Computed values

gold (111) surface, bare before adsorption, with 6.9 × 10¹⁴ Cl atoms/cm² adsorbed, in-plane supercell area: 0.87 nm2
functional: r²SCAN+rVV10
remark: a rebuilt layer, which a real surface needn't reach; this method missed its lab check on level shifts
work function Φ: 6.18 eV
Φ(modified) − Φ(unmodified): 0.91 eV

amorphous indium gallium oxide with an atomic In:Ga ratio of 2:1, O atom (bonded to 2 In and 1 Ga at 1.88 to 2.24 Å), quenched structure 6, no defects
functional: HSE06 on r²SCAN geometries
remark: such values missed their lab check; a learned potential made the glass
¹⁷O quadrupolar coupling constant C_Q: 4.62 MHz

the second intermediate in the aqueous cleavage of the Si-Ge bond of SiH(OH)2-GeH3 (a cluster model of SiGe) by water (helped by H3PO4), 3 further explicit waters, etchant at 1 mol/L, associative path; at this point: with the bond broken and a new group on the center
functional: B3LYP-D4/C-PCM
silicon–germanium separation along the bond to the leaving group: 4.385 angstrom

SiO2 on 3C-SiC(001), O atom (bonded to 2 Si at 1.62 Å with an angle of 170°; 5.0 Å into the amorphous SiO2 from the interface) in a stack
functional: HSE06
remark: one small model of the interface
oxygen partial atomic charge (IAO scheme, ground state): -0.92 e